{"compound": "rhombohedral BaTiO3", "space_group": "R3m", "system": "N on O's site", "method": "DD-RSH-CAM", "d_min(N–O), q = +5 [Å]": 1.21, "displacement of N from the lattice site in charge state +5 [Å]": 1.04, "d_min(N–O), q = +4 [Å]": 1.29, "displacement of N from the lattice site in charge state +4 [Å]": 1.65, "d_min(N–O), q = +3 [Å]": 1.40, "displacement of N from the lattice site in charge state +3 [Å]": 1.50}